First-principles data

* orthorhombic PdRh4 (Immm): DFT-PBEsol ΔEf 0.0 eV per atom
* rhombohedral BiBaO3 (R-3), (11-20) facet, 6.2 Å slab: DFT-r2SCAN IP 5.4 eV